First-principles data

Task: estimate the PBEsol result for Ga₅NP₃As (112̄0) (space group R3m) (slab thickness = 7.5 Å).
Answer: surface energy 0.59 J/m²

Task: estimate the r2SCAN+SOC result for OsSbTe (0 0 1) (space group P2₁/c) (slab thickness = 9.2 Å) (remark: doubtful: it includes the strain energy of another functional's geometry).
Answer: surface energy 1.08 J/m²

Q: What does PET-OMAD-S (machine-learned potential) give for MgNb₂Rh₃ (1 1 0) (space group P4/mmm) (slab thickness = 6.2 Å)?
A: The surface energy is 2.12 J/m².

Task: estimate the PBEsol result for the (100) surface of Be2SnSiP4 (space group I-4) (7.8 Å film).
Answer: surface energy 1.20 J/m²